First-principles data

formula & symmetry & case & functional & remark & result \\
\hline
monoclinic ZrO2 & P21/c & Rh on Zr's site, charge +1, spin 1, about C1 symmetry, nucleus: Rh with 6 O at 1.82 to 2.14 Å, part of the defect and with the most spin & hybrid DFT (HSE06) & transition-metal guests' couplings missed their lab check; the orbital term is left out, and may be large & rhodium-103 principal hyperfine constant smallest in magnitude 16.8 MHz; second-largest-magnitude principal value of the ¹⁰³Rh hyperfine tensor 46.9 MHz; principal component of the ¹⁰³Rh A tensor largest in absolute value 51.0 MHz; A$_{iso}$,cp(¹⁰³Rh) 12.4 MHz \\
bare AlN(10-10) & - & ordered monolayer of the thiol C12H10S (R-SH → RS* + H*, R = biphenyl-4-yl, H* on a surface anion), 3.24 molecules per nm², 1 per cell & BEEF-vdW on rev-vdW-DF2 geometries & this kind of calculation missed its lab check; such changes were mostly too negative & change in work function after coating, taken as the vacuum-level step with band bending neglected -0.38 eV \\
HF$_{2}$⁻ attack on a Ge(OGeH$_{3}$)$_{2}$(OH)-OGeH$_{3}$ cluster representing GeO$_{2}$ with Ge–O bond rupture in aqueous medium & - & associative attack at 1 molar etchant, with 3 more water molecules included explicitly & ωB97M-V/SMD//B3LYP-D4 & this method missed its lab check & electronic part (gas phase) of the Gibbs activation barrier at 25 °C -78.3 kJ mol⁻¹; continuum solvation contribution to the Gibbs energy of activation at 25 °C 43.2 kJ mol⁻¹; ZPE correction to the activation free energy at 25 °C 12.2 kJ mol⁻¹; thermal enthalpy term ΔH‡_therm of the Gibbs energy of activation at 25 °C -1.4 kJ mol⁻¹; contribution of the entropy of activation to ΔG‡ at 25 °C (−TΔS‡) 60.1 kJ mol⁻¹ \\
indium aluminum phosphide InAl$_{3}$P$_{4}$ & P$\bar{4}$3m & Ti dopant on an Al site, ordered alloy & hybrid DFT (HSE06) & this method missed its lab check on levels & ZPL (e⁻ capture at q = +1) 1.60 eV; reorganization energy for electron capture by the q = +1 defect 0.22 eV; mean phonon energy of the q → q − 1 electron-capture transition with q = +1 44 meV; lower-bound Huang-Rhys factor for capture of an electron by the defect with charge +1 5.0; classical barrier for nonradiative electron capture in the +1 charge state 2.16 eV; peak photon energy emitted if electron capture by the +1 charge state is radiative 1.38 eV \\
amorphous oxide of Ga and Zn in the atomic ratio 1:1 & - & Zn atom (with a share of the trapped electrons; neighbours O at 1.87, 2.13 and 2.18 Å; nearest metal Ga at 2.48 Å; 1.41 Å from the defect) at an O vacancy (charge 0; the missing O was bonded to 1 Ga and 2 Zn; nearest metals Zn at 1.4 Å, Ga at 1.7 Å, Zn at 1.9 Å, Ga at 3.1 Å and Ga at 3.4 Å) & DFT (r2SCAN) & a learned potential made the glass & change in s-orbital occupation in the atomic sphere relative to the same atom in the defect-free structure 0.08 \\
SiH$_{2}$F$_{2}$* dissociation to SiHF$_{2}$* + H* on the Ti$_{5}$Si$_{3}$(0001) surface exposing both Si and Ti & - & - & RPBE//rev-vdW-DF2 & the program warned about an electronic state & E$_{TS}$ − E$_{IS}$, with the adsorbed reactant as initial state 0.88 eV; E$_{a}$,app (from the gas-phase reactant) -0.67 eV \\
zinc-blende CdTe & - & interstitial B & r2SCAN+rVV10 with HSE06 band edges & a lower state may be missing & ZPL (e⁻ capture at q = +3) 0.94 eV; reorganization energy for electron capture by the q = +3 defect 0.45 eV; photoluminescence linewidth at 300 K for recombination of a conduction-band electron with the defect in charge state +3 0.36 eV \\
Ru2Al3 & I4/mmm & Bi migration by the vacancy mechanism, starting from Bi on Ru's site and a vacancy of Ru, whose lowest pair has Bi moved to Al's site & optB86b-vdW on r2SCAN geometries & not checked against measurements; the host rearranges differently round the pair and the lone vacancy & solute–vacancy binding energy (positive = attractive) 0.65 eV \\
F⁻-induced Si–Ge bond scission in the SiGe model cluster SiF$_{3}$-Ge(SiH$_{3}$)$_{3}$ in water & - & associative attack at 1 molar etchant, with 3 more water molecules included explicitly & LC-ωPBE-D3(BJ)/SMD//B3LYP-D4 & this method missed its lab check; no saddle was found, so a constrained structure stands in for it & Gibbs energy of activation Δ‡G for TS1 measured from the isolated reactants (formation of the Si-F bond, 25 °C) 31.3 kJ mol⁻¹ \\
orthorhombic Hf$_{0.5}$Zr$_{0.5}$O$_{2}$ (Pbcn, nonpolar) doped with 6.25 cation% La and 3.12 anion% Cl & - & stress-free, Hf$_{15}$Zr$_{15}$La$_{2}$O$_{62}$Cl$_{2}$ SQS supercell, one configuration & HSE06 on r2SCAN+rVV10 geometries & not checked against measurements & energy relative to the polar o-phase (Pca2_1) -13.0 meV per formula unit \\
amorphous oxide of In and Zn in the atomic ratio 2:1 & - & In atom (bonded to 5 O; to 6 O without the defect; 2.83 Å from the defect) at interstitial H (charge +1; as a hydroxyl; nearest metals Zn at 2.4 Å, In at 2.6 Å, In at 2.8 Å, In at 2.9 Å and In at 3.0 Å) & DFT (r2SCAN) & such values missed their lab check, which had only other elements; a learned potential made the glass; the structure isn't a minimum in HSE06 & C_Q (e²qQ/h) of ¹¹⁵In -62 MHz; EFG asymmetry parameter η 0.59 \\
Zn$_{4}$SeS$_{3}$ & P$\bar{4}$3m & Cu dopant on a Zn site, ordered alloy & DD-RSH-CAM & - & Cu–S nearest-neighbour bond length for charge 0 2.33 Å; copper displacement from the lattice site in the 0 charge state 0.03 Å; Cu–S nearest-neighbour bond length for charge -1 2.32 Å; copper displacement from the lattice site in the -1 charge state 0.08 Å \\
gas-phase ligand-exchange reaction Al(C$_{2}$H$_{5}$)Cl$_{2}$ + Zn(C$_{2}$H$_{5}$)$_{2}$ → Al(C$_{2}$H$_{5}$)$_{2}$Cl + Zn(C$_{2}$H$_{5}$)Cl & - & - & CCSD(T)//ωB97X-D3(BJ) & not checked against measurements & reaction enthalpy ΔH$_{r}$ (298 K) 1.0 kJ mol⁻¹ \\
α-GaN & - & P dopant on a N site neighboring a Fe dopant on a Ga site, charge 0, C3v symmetry, local vibrational mode: the highest of 2, 2-fold degenerate, in a phonon gap & DFT (r2SCAN) & its lab check passed, but had no case like this & mode frequency (harmonic) 460 cm-1 \\
amorphous In-Ga oxide (In:Ga = 1:1) & - & In atom (bonded to 5 O; 3.86 Å from the defect) at interstitial H (charge -1; as H on metal; nearest metals Ga at 1.7 Å, In at 1.8 Å, Ga at 2.7 Å, In at 3.1 Å and Ga at 3.3 Å) & LAK on r2SCAN geometries & such values missed their lab check, which had only other elements; a learned potential made the glass; usually not the lowest form at this charge; includes a lasting rearrangement of the glass & C_Q (e²qQ/h) of ¹¹⁵In 323 MHz \\
amorphous InGaZnO4 (cooled at 3 K/ps) & - & O atom (bonded to 1 In, 1 Ga and 2 Zn; 3.59 Å from the defect) at an O vacancy holding one H (charge -1; as H on metal; the missing O was bonded to 2 Ga and 2 Zn; nearest metals Ga at 1.6 Å, Zn at 1.7 Å, Zn at 2.0 Å, Ga at 2.5 Å and Zn at 3.4 Å) & LAK on r2SCAN geometries & such values missed their lab check; a learned potential made the glass; it may ionize in a larger cell; metals trap two of the electrons, and in HSE06 such forms are almost never as stable as charge +1; the sign means little, as η is near 1 & oxygen-17 quadrupolar coupling C_Q -1.65 MHz \\
amorphous oxide of Ga and Zn in the atomic ratio 1:2 & - & O atom (neighbours Ga at 1.87 Å (which has 4 O), Zn at 1.96 Å (4 O), Zn at 2.03 Å (4 O), Zn at 2.12 Å (4 O); 2.69 Å from the defect) at an O vacancy (charge +2; the missing O was bonded to 1 Ga and 2 Zn; nearest metals Zn at 2.3 Å, Zn at 2.6 Å, Ga at 2.9 Å, Zn at 3.1 Å and Zn at 3.1 Å) & r2SCAN with a full core hole & such values missed their lab check; a learned potential made the glass & shift in the O K-edge absorption threshold with respect to the same atom without the defect 0.22 eV; shift in the center of gravity of the O K-edge absorption relative to the same atom without the defect 0.01 eV \\
TaCl$_{5}$ on the bare GaAs(110) surface & - & molecular adsorption, coverage 0.74 nm⁻² & ωB97M-V//r2SCAN+rVV10 & the same calculation in r2SCAN+rVV10 missed its lab check & E$_{slab}$+ads − E$_{slab}$ − E$_{ads}$,free -1.64 eV \\
gaseous CoCp(NCMe) & - & name: (acetonitrile)(cyclopentadienyl)cobalt & r2SCAN-D4//ωB97X-D3(BJ) & not checked against measurements; a ground state's spin is unsure; the ion may have a lower form & EA_adiab 1.05 eV \\
amorphous In-Ga-Zn-O (In:Ga:Zn = 3:2:1) & - & O atom (bonded to 4 In; 3.61 Å from the defect) at interstitial H (charge -1; as a hydroxyl; nearest metals Ga at 2.5 Å, In at 2.6 Å, Zn at 2.6 Å, Zn at 3.0 Å and In at 3.1 Å) & HSE06 on r2SCAN geometries & such values missed their lab check; a learned potential made the glass; it may ionize in a larger cell; metals trap two of the electrons, and in HSE06 such forms are almost never as stable as charge +1; includes a lasting rearrangement of the glass & oxygen-17 quadrupolar coupling C_Q -1.46 MHz \\
amorphous oxide of In and Ga in the atomic ratio 1:5 & - & Ga atom (neighbours O at 1.84, 1.85, 1.88 and 1.89 Å; nearest metal In at 3.18 Å; 4.6 Å from the defect) at an O vacancy with one H 2.1 Å away (charge 0; as H on metal; the missing O was bonded to 3 Ga; the metals nearest to the vacant site are Ga at 1.7 Å, Ga at 2.2 Å, Ga at 2.4 Å, Ga at 3.2 Å and Ga at 3.4 Å) & LAK on r2SCAN geometries & not checked against measurements; a learned potential made the glass; the isotropic part lacks core polarization; this form is never the stable one in HSE06 & isotropic hyperfine parameter for ⁶⁹Ga 48.1 MHz; ⁶⁹Ga principal hyperfine coupling (smallest in magnitude) 45.8 MHz; ⁶⁹Ga hyperfine principal value (intermediate in magnitude) 46.5 MHz; ⁶⁹Ga HFC tensor principal value of greatest magnitude 52.0 MHz \\
p(2×2) asymmetric-dimer reconstruction of clean Ge(100) & - & C atom (bonded to H and 2 C) of intact adsorbed pyrrole, adsorbed at a surface density of 0.78 × 10¹⁴ per cm² & r2SCAN ΔSCF on r2SCAN+rVV10 geometries & not checked against measurements; less sure, as electrons probably drifted into a level that the hole pulls down & core-level C 1s binding-energy shift (relative to C bonded to H and 2 C in gaseous pyrrole) -0.33 eV; final-state (screening) part of the C 1s shift (relative to C bonded to H and 2 C in gaseous pyrrole) -2.13 eV \\
amorphous Ga-Zn oxide (Ga:Zn = 1:5) & - & O atom (neighbours Ga at 1.89 Å (which has 4 O), Zn at 1.92 Å (3 O), Zn at 2.15 Å (4 O), Zn at 2.25 Å (5 O)), defect-free, quenched sample 3 & DFT (r2SCAN) & not checked against measurements; a learned potential made the glass & initial-state O 1s core-level shift (CLS) from the mean O binding energy in the defect-free film 0.71 eV \\
HfZrO4 & Pc & La on Hf's site next to N on O's site, polar orthorhombic phase, Hf and Zr in alternate (001) planes, charge 0, at a 4-fold site of O, C1 symmetry, local vibrational mode: the only one, mainly a stretch of O-N & PBEsol at r2SCAN's lattice & its lab check passed, but had no case like this; may lie within the host's longitudinal optical band & mode frequency (harmonic) 824 cm-1 \\
Si adatom on single-layer 1T-SnS$_{2}$ & - & - & HSE06+D3(BJ)//r2SCAN+rVV10 & not checked against measurements & E$_{b}$ of the adatom relative to the free atom (negative = bound) -2.628 eV \\
arsenic substituted on an Si site at the coincidence interface of tetragonal MoSi$_{2}$(110) with ruthenium(0001) & - & areal solute density 1/1.24 nm⁻², commensurate 7:19 surface cells, θ = 4.2°, ε(Ru) = 1.6%, 1.3% & DFT (PBEsol) & the same calculation in r2SCAN missed its lab check; an idealized interface, with no sites tried inside the Ru; the conductor would break within itself first & free-surface minus interface segregation energy per solute atom (Rice-Wang, negative = embrittling), with the solute on the Ru fracture surface -1.04 eV \\
clean Mo(110) & - & band of the torsion of CH3 bonded to three Mo (one mode per cell) at the reacting site before the step Me* → CH2* + H* (earlier: Me is adsorbed alone), 1.1 nm² per periodic cell & r2SCAN+rVV10 & not checked against measurements & surface-normal component of the infrared intensity per cell 0.0 km/mol \\
wurtzite ZnO with Cd on 8.33% of the cation sites & - & (0001) film at +2% biaxial strain, one quasi-random Zn44Cd4O48 cell & r2SCAN+rVV10 & - & average Bader charge of Zn 1.29 e; average Bader charge of Cd 1.22 e; average Bader charge of O -1.28 e \\
gaseous AlCl2(OtBu) & - & name: (tert-butoxo)dichloroaluminium & binary-encounter-Bethe (BEB) theory on G0W0 levels//ωB97X-D3(BJ) & not checked against measurements & total ionisation cross section σ$_{ion}$ for 100 eV electrons 21.4 Å²; total ionisation cross section σ$_{ion}$ for 200 eV electrons 16.9 Å²; total ionisation cross section σ$_{ion}$ for 500 eV electrons 9.80 Å²; total ionisation cross section σ$_{ion}$ for 1000 eV electrons 5.92 Å² \\
amorphous In-Ga-Zn-O (In:Ga:Zn = 2:3:1) & - & O atom (bonded to 1 In and 2 Ga at 1.87 to 2.14 Å), pristine, quenched model 8 & r2SCAN with semicore states & such values missed their lab check; a learned potential made the glass & oxygen-17 quadrupolar coupling C_Q 5.60 MHz \\
the product complex of the gas-phase ligand exchange MoH(O)2Br + AlH3 → MoH2(O)2 + AlH2Br & - & singlet & PW6B95-D3(BJ)//ωB97X-D3(BJ) & not checked against measurements & enthalpy relative to the separated reactants at 298 K -184.7 kJ mol⁻¹ \\
gaseous Mo(EtCp)(NO) & - & name: (ethylcyclopentadienyl)(nitrosyl)molybdenum & binary-encounter-Bethe (BEB) theory on G0W0 levels//ωB97X-D3(BJ) & not checked against measurements; a ground state's spin is unsure & k$_{ion}$ (Maxwellian electrons, k$_{BT}$ = 2 eV) 2e-15 m³/s; k$_{ion}$ (Maxwellian electrons, k$_{BT}$ = 3 eV) 1e-14 m³/s; k$_{ion}$ (Maxwellian electrons, k$_{BT}$ = 5 eV) 5.1e-14 m³/s; k$_{ion}$ (Maxwellian electrons, k$_{BT}$ = 10 eV) 2.2e-13 m³/s \\